compound & symmetry & system & functional & surface energy γ [J/m2] \\
\hline
MoNiSi & F-43m & (110) surface, 4.0 Å film & DFT-PBE & 1.7 \\